DFT results

Task: estimate the HSE06 result for the H$_{\mathrm{i}}$–C$_{\mathrm{O}}$ pair in ordered Hf$_{0.5}$Zr$_{0.5}$O$_2$ in Pc, No. 7 (polar orthorhombic phase, Hf and Zr in alternate (001) planes, charge 0, spin 1/2, on the O site with 2 Hf and 1 Zr at a mean 2.11 Å, about C1 symmetry) (remark: this charge is never the stable one).
Answer: net spin on all the C atoms 0.66 electrons, net spin on all the H atoms 0.06 electrons, net spin on all the Hf atoms 0.07 electrons, net spin on all the O atoms 0.17 electrons and net spin on all the Zr atoms 0.05 electrons

Task: estimate the PBEsol on HSE06 geometries result for the H$_{\mathrm{i}}$–C$_{\mathrm{i}}$ pair in carbon (C) in Fd-3m, No. 227 (charge 0, spin 1/2, about Cs symmetry).
Answer: net spin on all the C atoms 1.00 electrons and net spin on all the H atoms 0.00 electrons

Task: estimate the PBEsol on HSE06 geometries result for the Sn$_{\mathrm{Si}}$–C$_{\mathrm{O}}$ pair in low quartz (silica) (charge -1, spin 1/2, about C1 symmetry).
Answer: net spin on all the C atoms 0.80 electrons, net spin on all the O atoms 0.13 electrons, net spin on all the Si atoms 0.04 electrons and net spin on all the Sn atoms 0.03 electrons

Task: estimate the PBEsol on HSE06 geometries result for a F$_{\mathrm{C}}$ center in 3C-silicon carbide in F-43m, No. 216 (3C polytype, charge +2, spin 1/2, about C3v symmetry) (remark: probably depends on the cell's size).
Answer: net spin on all the C atoms 0.22 electrons, net spin on all the F atoms 0.04 electrons and net spin on all the Si atoms 0.74 electrons

Task: estimate the r²SCAN on HSE06 geometries result for the C$_{\mathrm{i}}$–Ge$_{\mathrm{Si}}$ pair in silicon-I (charge +1, spin 1/2, about Cs symmetry) (remark: sensitive to the k-mesh).
Answer: net spin on all the C atoms 0.53 electrons, net spin on all the Ge atoms 0.00 electrons and net spin on all the Si atoms 0.47 electrons

Task: estimate the DD-PBE0 on HSE06 geometries result for the N$_{\mathrm{O}}$–C$_{\mathrm{O}}$ pair in baddeleyite-type hafnia (charge 0, spin 1/2, on the O site with 4 Hf at a mean 2.20 Å and the O site with 3 Hf at a mean 2.08 Å, about C1 symmetry) (remark: this charge is never the stable one).
Answer: net spin on all the C atoms 0.59 electrons, net spin on all the Hf atoms 0.12 electrons, net spin on all the N atoms 0.16 electrons and net spin on all the O atoms 0.14 electrons

Task: estimate the r²SCAN on HSE06 geometries result for C on O's site in monoclinic ZrO2 in P21/c (charge +3, spin 1/2, on the O site with 3 Zr at a mean 2.09 Å, about C1 symmetry).
Answer: net spin on all the C atoms 0.51 electrons, net spin on all the O atoms 0.29 electrons and net spin on all the Zr atoms 0.20 electrons

Q: What does PBEsol on HSE06 geometries give for a C$_{\mathrm{O}}$ center in rock-salt magnesium oxide (charge +3, spin 1/2, about Cs symmetry) (remark: this charge is never the stable one)?
A: The net spin on all the C atoms is 0.57 electrons, the net spin on all the Mg atoms is 0.12 electrons and the net spin on all the O atoms is 0.31 electrons.